Simulation summary

Rh2O3(II)-type indium(III) oxide ((100) plane strained biaxially by -0.5%) was studied in PBE, where its maximum distance from In to its first-shell neighbors equals 2.342 Å and its out-of-plane strain normal to (100) equals 0.550 %.
Within r2SCAN, ordered In$_{0.25}$Ga$_{0.5}$Al$_{0.25}$Sb (Pmm2) (uniaxial [100] strain of -1.5%) is found to have a maximum distance from In to its first-shell neighbors of 2.799 Å and a mean lateral strain ε$_{lat}$ of 0.352 %.
Within PBE, In$_{4}$NPAs$_{2}$ (Cm) ((001) plane strained biaxially by -1%) is found to have a maximum distance from In to its first-shell neighbors of 2.750 Å and an out-of-plane strain normal to (001) of 1.002 %.
ordered In$_{0.5}$Ga$_{0.5}$As$_{0.75}$Sb$_{0.25}$ (Cm) ((001) plane strained biaxially by -1.5%) was studied in PBEsol, where its maximum distance from In to its first-shell neighbors equals 2.769 Å and its out-of-plane strain normal to (001) equals 1.277 %.
Within PBEsol, Au$_{2}$Ag$_{3}$In$_{3}$ (Pmm2) (uniaxial [100] strain of -4.5%) is found to have a maximum distance from In to its first-shell neighbors of 3.168 Å and a mean lateral strain ε$_{lat}$ of 2.142 %.
Within r2SCAN, InAuO (Cmme) (P = 3 GPa) is found to have a maximum distance from In to its first-shell neighbors of 2.303 Å and a ΔV/V of -6.404 %.
ordered InTe$_{0.5}$S$_{0.5}$ (Ama2) (P = 2 GPa) was studied in LDA, where its maximum distance from In to its first-shell neighbors equals 4.101 Å and its ΔV/V equals -5.940 %.
thortveitite-type indium germanate (P = 1.5 GPa) was studied in r2SCAN, where its maximum distance from In to its first-shell neighbors equals 2.225 Å and its ΔV/V equals -1.023 %.
Within PBEsol, ordered In$_{1.5}$Ga$_{1.5}$N$_{2}$Sb (Cm) ((100) plane strained biaxially by +3%) is found to have a maximum distance from In to its first-shell neighbors of 2.237 Å and an out-of-plane strain normal to (100) of -2.356 %.
In5GaSb6 (Pm) (+1.2% uniaxial strain along [010]) was studied in PBEsol, where its maximum distance from In to its first-shell neighbors equals 2.850 Å and its mean lateral strain ε$_{lat}$ equals -0.352 %.
Within LDA, InGa3Al2N6 (Cm) (+3% biaxial strain in the (001) plane) is found to have a maximum distance from In to its first-shell neighbors of 2.141 Å and an out-of-plane strain normal to (001) of -2.447 %.
copper indium telluride (CuInTe$_{2}$) (C2/m) ((100) plane strained biaxially by -0.5%) was studied in PBE, where its maximum distance from In to its first-shell neighbors equals 3.067 Å and its out-of-plane strain normal to (100) equals 0.565 %.
AlGa2InN3P (Pm, monoclinic) (biaxially strained by -1% in the (001) plane) was studied in r2SCAN, where its maximum distance from In to its first-shell neighbors equals 2.390 Å and its out-of-plane strain normal to (001) equals 0.756 %.
Within PBE, Sc3In2AlN6 (C2/m) (+1.5% biaxial strain in the (001) plane) is found to have a maximum distance from In to its first-shell neighbors of 2.371 Å and an out-of-plane strain normal to (001) of -0.773 %.
Within PBE, In$_{3}$AlNSb$_{3}$ (Pmm2) ((001) plane strained biaxially by +1%) is found to have a maximum distance from In to its first-shell neighbors of 2.832 Å and an out-of-plane strain normal to (001) of -1.231 %.
Within PBEsol, Al$_{5}$InAs$_{3}$P$_{3}$ (P1) (uniaxial [100] strain of +1.2%) is found to have a maximum distance from In to its first-shell neighbors of 2.618 Å and a mean lateral strain ε$_{lat}$ of -0.313 %.
Ag$_{2}$In (Cm) ((001) plane strained biaxially by -1.2%) was studied in r2SCAN, where its maximum distance from In to its first-shell neighbors equals 3.114 Å and its out-of-plane strain normal to (001) equals 1.468 %.
Within PBE, InGa2AlO6 (Cm) (+1.5% biaxial strain in the (100) plane) is found to have a maximum distance from In to its first-shell neighbors of 2.250 Å and an out-of-plane strain normal to (100) of -1.795 %.
Within PBE, Cu7In3 (C2) (+1% uniaxial strain along [010]) is found to have a maximum distance from In to its first-shell neighbors of 2.989 Å.
Within r2SCAN, In6Ga2Te7S (Amm2) (at 1 GPa) is found to have a maximum distance from In to its first-shell neighbors of 3.618 Å and a ΔV/V of -3.789 %.
ordered In$_{0.5}$Ga$_{0.5}$As$_{0.5}$Sb$_{0.5}$ (Pmm2) was studied in r2SCAN, where its maximum distance from In to its first-shell neighbors equals 2.787 Å.
Within r2SCAN, In6AlAs7 (Cm) (+1.6% uniaxial strain along [100]) is found to have a maximum distance from In to its first-shell neighbors of 2.665 Å and a mean lateral strain ε$_{lat}$ of -0.528 %.
Within PBEsol, KInOSe (Pmm2) (-2.4% uniaxial strain along [100]) is found to have a maximum distance from In to its first-shell neighbors of 2.112 Å and a mean lateral strain ε$_{lat}$ of 0.531 %.
In$_{6}$AlAs$_{4}$Sb$_{3}$ (Imm2) ((001) plane strained biaxially by -0.5%) was studied in LDA, where its maximum distance from In to its first-shell neighbors equals 2.761 Å and its out-of-plane strain normal to (001) equals 0.575 %.